First-principles data

Ta5Cr4Rh in No. 123 / DFT-r2SCAN / R at λ = 450 nm: 55 % / R at λ = 550 nm: 56 % / R at λ = 633 nm: 54 % / R at λ = 650 nm: 54 %
Zr2MnGa in No. 123 / DFT-r2SCAN / volume-normalized absorption cross section of a small nanosphere in water (400–700 nm): 15 μm²/μm³ / volume-normalized absorption cross section of a small nanosphere in water (700–1350 nm): 4.0 μm²/μm³
Ca7Co4Sn13 in No. 83 / DFT-r2SCAN / total DOS at the Fermi energy calculated with SOC: 0.47 per eV per atom
Sr4GeTeI2 in No. 10 / DFT-HSE06 / theoretical electronic band gap: 0.56 eV
Sr3Ni4P4 in No. 71 / DFT-r2SCAN / single-crystal elastic constant C44: 57.3 GPa / single-crystal elastic constant C55: 59.5 GPa / single-crystal elastic constant C66: 50.9 GPa
Mg2Zr5O12 in P-1 / DFT-r2SCAN / atomic volume: 11.7 Å^3/atom
Sr2Pd8P in No. 38 / DFT-r2SCAN / DOS at E_F: 0.43 per eV per atom
AmZnSbO in No. 129, Mössbauer signal from 121Sb nuclei / DFT-r2SCAN / isomer shift at Sb nuclei (InSb standard): 0.10 mm/s / nuclear quadrupole coupling constant of antimony: 1.74 mm/s / V_zz(Sb): -3.96 ×10²¹ V/m² / (V_xx − V_yy)/V_zz at the Sb site: 0.00